{"compound": "BeIn2SiN4", "space_group": "I-42m", "method": "HSE", "cell volume per atom [A^3/atom]": 12}
{"compound": "ZnSnSe", "space_group": "P3m1", "method": "PET-MAD-S 1.6 (machine-learned potential)", "cell volume per atom [A^3/atom]": 22}
{"compound": "HfZrVS6", "space_group": "Cm", "system": "spins alternating (110) planes", "method": "rVV10", "cell volume per atom [A^3/atom]": 21}
{"compound": "Fe4Si3Ge3", "space_group": "C222", "system": "+1.5% [001] uniaxial strain", "method": "r²SCAN", "cell volume per atom [A^3/atom]": 13}
{"compound": "Cd3In", "space_group": "Pm-3m", "system": "(001)-plane biaxial strain: +0.8%", "method": "r2SCAN-L", "cell volume per atom [A^3/atom]": 23}
{"compound": "PbMg5Se4Te2", "space_group": "P3m1", "method": "GGA-PBEsol", "cell volume per atom [A^3/atom]": 30}
{"compound": "Ta2MoS4Se2", "space_group": "P-6m2", "method": "r2SCAN+rVV10", "cell volume per atom [A^3/atom]": 20}
{"compound": "B3Al4As6P", "space_group": "Imm2", "method": "GGA-PBEsol", "cell volume per atom [A^3/atom]": 18}